Computed values

La2 O7 Rh2 (Fd-3m) by DFT-r2SCAN => spectral reflectance R(λ) at 450 nm 31 %, spectral reflectance R(λ) at 550 nm 27 %, spectral reflectance R(λ) at 633 nm 21 %, spectral reflectance R(λ) at 650 nm 20 %